## (010) Zr3Ti2N5 surface (space group Immm, orthorhombic), 8.9 Å thin film
SOGGA results
work function: 2.34 eV

## (100) BaTiNiAs2 surface (space group I-4m2, tetragonal), 10.0 Å thin film
r2SCAN results
work function: 3.75 eV

## (001) VMo surface (space group P4/nmm, tetragonal), 12.2 Å thin film
r2SCAN+D3(BJ)+SOC results
work function: 3.98 eV

## MgRh2In (space group Fm-3m), (110) surface, 6.6 Å film
r2SCAN results
work function: 4.50 eV

## (100) CrAs2 surface (space group C2/m, monoclinic), 7.6 Å thin film
PBEsol results
work function: 4.68 eV

## (001) Co2Ni surface (space group I4_1/amd, tetragonal), 15.5 Å thin film
r2SCAN results
work function: 4.60 eV

## Ta4Mo, (100) film, about 11 Å thick ({210} on the underlying cubic axes), with Ni for the outermost Ta
HISS results
work function: 4.47 eV

## (100) IrAu2Zn5 surface (space group I4/mmm, tetragonal), 8.0 Å thin film
SOGGA results
remark: doubtful: the cells may differ in a second way, such as a distortion that only some of them made, so their differences needn't come from the stated change
work function: 4.20 eV